Calculations on AuCu3 (Pmm2) with r²SCAN yield an average DOS within approximately ±0.2 eV of the Fermi level of 0.294 states/eV per atom and a Fermi-surface average of vF of 8.958 10⁵ m/s.